Computed values

compound	symmetry	case	method	local spin population from Voronoi analysis [electrons]	site-projected net spin of s character (PAW sphere) [electrons]	site-projected net spin of p character (PAW sphere) [electrons]	d-projected spin magnetization within the atom's PAW sphere [electrons]	f component of the site's PAW-sphere spin magnetisation [electrons]
diamond cubic Si	Fd-3m	W on Si's site, charge 0, spin 1, about Td symmetry, nucleus: W with 4 Si at 2.44 to 2.45 Å, part of the defect and with the most spin	HSE06	1.645	0.129	-0.002	1.270	-0.001